Simulation summary

amorphous indium gallium zinc oxide with an atomic ratio of In:Ga:Zn = 1:4:1, Zn atom (neighbours O at 1.92, 1.94, 2.03 and 2.40 Å; nearest metal Ga at 2.94 Å; 2.0 Å from the defect) at an O vacancy (charge +1; the missing O was bonded to 1 In, 2 Ga and 1 Zn; nearest metals Ga at 1.7 Å, Zn at 2.0 Å, Ga at 2.3 Å, In at 2.4 Å and Ga at 3.5 Å)
functional: LAK on r2SCAN geometries
remark: not checked against measurements; a learned potential made the glass; the isotropic part lacks core polarization; this form is never the stable one in HSE06
a_iso(⁶⁷Zn): 64.0 MHz
smallest-magnitude principal value of the ⁶⁷Zn hyperfine tensor: 55.3 MHz
zinc-67 principal hyperfine parameter A of intermediate magnitude: 56.3 MHz
⁶⁷Zn HFC tensor principal value of greatest magnitude: 80.4 MHz

cluster of 3 Cu atoms on the bare AlN(10-10) surface, adsorbed without reacting with the surface
functional: rev-vdW-DF2
remark: the same calculation in r2SCAN+rVV10 missed its lab check; the heaped form may be barely stable, or a saddle
energy of the heaped or upright form less the flat-lying form: 0.97 eV

gas-phase dissociation NEt3 → CH3CHN(CH2CH3)2 + H, parent molecule: triethylamine
functional: PBE0-D3(BJ)//ωB97X-D3(BJ)
remark: not checked against measurements
BDE at 0 K: 3.61 eV

otherwise hydrogen-covered 4H-SiC(0001), reaction SiH4(g) → SiH3* + H* (dissociative adsorption) at two neighbouring top atoms (bare Si and bare Si), 0.98 nm² surface cell
functional: r2SCAN+rVV10
remark: its electronic state is in doubt
zero-point vibrational energy (ZPVE) correction to the reaction energy of the product relative to the separated reactants: 0.09 eV

NiSi2 in Fm-3m, free-standing 0.93 nm thick (111) film, 9 atomic layers, both faces Si-terminated and cut 0.78 Å above the next Ni layer
functional: DFT (r2SCAN)
remark: this method missed its lab check on elements' work functions
work function: 4.56 eV

RhCp(CO)2 adsorbed on Rh(111) precovered with 12.7 H per nm², surface cell area 1.57 nm²
functional: r2SCAN+rVV10//rev-vdW-DF2
remark: the same calculation in rev-vdW-DF2 missed its lab check on clean surfaces; the slab's lower magnetic state isn't used
adsorption energy, with more negative values meaning stronger binding: -3.04 eV

hexagonal dipalladium silicide in P-62m, #189
functional: PBEsol on rescaled r2SCAN geometries
E_f: -0.8 eV/atom
experiment: formation enthalpy -240.2 kJ/mol

CH3NH* → CH3N* + H* on Hf/N-terminated HfN(100)
functional: harmonic transition-state theory on optB88-vdW//rev-vdW-DF2
remark: the same calculation in rev-vdW-DF2 missed its lab check on barriers; the program warned about an electronic state
decadic logarithm of the forward rate coefficient in s⁻¹ at 200 °C: -0.9
decadic logarithm of the forward rate coefficient in s⁻¹ at 300 °C: 1.8
decadic logarithm of the forward rate coefficient in s⁻¹ at 400 °C: 3.6
log10 of the reverse reaction rate per site in s⁻¹ at unit coverages and 300 °C: 1.5

fcc Ir in Fm-3m, Co on Ir's site next to a vacancy of Ir, in the lowest form on its migration path
functional: RPBE
remark: the same calculation in PBEsol missed its lab check
P_min, lowest principal value of the elastic dipole tensor P_ij (P > 0 for expansion): -17.0 eV
intermediate eigenvalue of the elastic dipole tensor (positive for lattice expansion): -16.8 eV
P_1 (elastic dipole principal values ordered P_1 ≥ P_2 ≥ P_3, positive for dilatation of the crystal): -15.6 eV

surface reaction SiHN(C(CH3)(NCH(CH3)2))(CH(CH3)2)(ads) → iPr-amd(ads) + SiH(ads) on the Ni/Si termination of NiSi(111), iPr-amd: N,N'-diisopropylacetamidinate
functional: harmonic transition-state theory on optB88-vdW//rev-vdW-DF2
remark: the same calculation in rev-vdW-DF2 missed its lab check on barriers; the saddle has no imaginary mode on a rigid slab
log10 of the reverse reaction rate per site in s⁻¹ at unit coverages and 300 °C: 1.4

homogeneous gas reaction in which CuI oxidatively adds NH3 to afford CuH(NH2)I
functional: transition-state theory with Eckart tunneling on ωB97M-V//ωB97X-D3(BJ)
remark: this method missed its lab check on rates; needs a change of spin, so may be far slower; may be far slower at low pressure; the pair may be trapped as a complex; a path in another spin may be far faster
log10 of the per-collision reaction efficiency for the triplet channel at 100 °C in the high-pressure limit: -42.5
log10 of the per-collision reaction efficiency for the triplet channel at 200 °C in the high-pressure limit: -34.3
log10 of the per-collision reaction efficiency for the triplet channel at 300 °C in the high-pressure limit: -28.8
log10 of the per-collision reaction efficiency for the triplet channel at 400 °C in the high-pressure limit: -24.9

cubic nickel monoaluminide in Pm-3m, #221, phosphorus-on-nickel substitution (P_Ni)
functional: LAK + defect scattering theory
remark: not checked against measurements
specific residual resistivity (dilute limit): 8.52 μΩ cm per at.%

glassy Ga2O3, 13 O atoms (those within 4 Å of the defect) at an O vacancy (charge 0; the missing O was bonded to 3 Ga; nearest metals Ga at 1.4 Å, Ga at 1.5 Å, Ga at 2.3 Å, Ga at 3.2 Å and Ga at 3.6 Å)
functional: DFT (r2SCAN)
remark: not checked against measurements; a learned potential made the glass
average O 1s XPS binding-energy shift (initial-state approximation, referenced to the same atoms without the defect): -0.17 eV

the gas-phase reaction Ni(CO)3(NH3) → Ni(CO)2(NH3) + CO
functional: a collision-limit estimate on r2SCAN-D4//PBE0-D3(BJ)
remark: not checked against measurements
log10 of an upper bound on the high-pressure rate constant in s⁻¹ at 200 °C: 3.5
log10 of an upper bound on the high-pressure rate constant in s⁻¹ at 300 °C: 6.1
log10 of an upper bound on the high-pressure rate constant in s⁻¹ at 400 °C: 7.9

reaction Ti(N(CH3)2)4* → Ti(CH3NCH2)(N(CH3)2)3* + H* on Si-terminated C49-TiSi2(021) (axes a < c < b)
functional: RPBE//rev-vdW-DF2
remark: the reactant is unbound in this method, so this means little
transition-state energy relative to the adsorbed reactant: 1.12 eV

amorphous In-Ga oxide (In:Ga = 1:1), O atom (bonded to 1 In and 2 Ga; 2.78 Å from the defect) at an O vacancy (charge +2; the missing O was bonded to 1 In and 2 Ga; nearest metals Ga at 1.7 Å, Ga at 1.8 Å, In at 2.1 Å, Ga at 3.0 Å and Ga at 3.2 Å)
functional: DFT (r2SCAN)
remark: not checked against measurements; a learned potential made the glass; without the cell's charged background, about 0.2 eV higher per unit of positive charge; with the core hole its sign may differ
O 1s XPS binding energy shift (initial-state approximation) referenced to the mean of all O sites in the defect-free film: 0.10 eV
O 1s BE shift (initial state only, same atom, defective minus pristine): 0.07 eV